{"formula": "EuCsI₂Br", "sg": "P4/mbm", "xc": "r2SCAN+rVV10", "remark": "the magnetic order is undecided", "largest atomic moment [μB]": 6.89, "magnetisation [T]": 0.35, "lead of parallel spins over the best other order [meV per magnetic atom]": 0.0}